Simulation summary

Within MACE-MPA-0 (machine-learned potential), rhombohedral KCsH₂ (R3m, rhombohedral) is found to have a B0 of 17 GPa.
cubic Gd₃MgO (Pm-3m, cubic) was studied in PBEsol (remark: not the ground state; without LO-TO splitting), where its highest optical phonon frequency at Γ equals 349 1/cm.
rhombohedral Al₄InP₂Sb₃ (R3m, rhombohedral) was studied in HSE06, where its calculated Eg^dir equals 0.258 eV.
Within PBEsol, LiMnBr4 (I-4) is found to have a CBM effective mass of 1.60 m_e.